First-principles data

[HSE06] orthorhombic tungsten(VI) oxide (WO3) (Pbcn, #60) (remark: doubtful: the result may have an error that comes from the set-up or the analysis): hole mass (harmonic mean over directions) = 1.790 m_e
[r2SCAN] monoclinic SnPb2STe2 (C2/m, #12), ordered, space group C2/m (remark: doubtful: the gap is so narrow that the bands may be inverted): hole mass (harmonic mean over directions) = 0.093 m_e